In-Ga-Zn oxide (amorphous, 1:1:2 metal atomic ratio), O atom (bonded to 2 Ga and 1 Zn; 2.49 Å from the defect) at an O vacancy holding one H (charge -1; as H on metal; the missing O was bonded to 2 Ga and 1 Zn; nearest metals In at 1.8 Å, Zn at 2.1 Å, Ga at 2.7 Å, In at 3.0 Å and Ga at 3.1 Å)
functional: HSE06 on r²SCAN geometries
remark: such values missed their lab check; a learned potential made the glass; it may ionize in a larger cell; metals trap two of the electrons, and in HSE06 such forms are almost never as stable as charge +1
quadrupole coupling C_Q of ¹⁷O: 6.20 MHz

amorphous InGaZnO4 quenched at 3 K/ps, O atom (bonded to 1 In, 1 Ga and 1 Zn at 1.83 to 2.15 Å), quenched sample no. 7, free of defects
functional: r²SCAN with semicore states
remark: such values missed their lab check; a learned potential made the glass
quadrupole coupling C_Q of ¹⁷O: 4.27 MHz

glassy In2O3, O atom (bonded to 3 In; 3.28 Å from the defect) at an O vacancy (charge +2; the missing O was bonded to 3 In; nearest metals In at 2.4 Å, In at 2.6 Å, In at 2.8 Å, In at 3.8 Å and In at 3.9 Å)
functional: HSE06 on r²SCAN geometries
remark: such values missed their lab check; a learned potential made the glass
quadrupole coupling C_Q of ¹⁷O: 2.76 MHz

amorphous In-Ga oxide (In:Ga = 1:1), O atom (bonded to 3 In; 3.11 Å from the defect) at an O vacancy holding one H (charge -1; as H on metal; the missing O was bonded to 2 In and 1 Ga; nearest metals In at 1.8 Å, In at 2.1 Å, Ga at 2.1 Å, In at 3.7 Å and Ga at 3.7 Å)
functional: LAK on r²SCAN geometries
remark: such values missed their lab check; a learned potential made the glass; metals trap two of the electrons, and in HSE06 such forms are almost never as stable as charge +1
quadrupole coupling C_Q of ¹⁷O: 5.17 MHz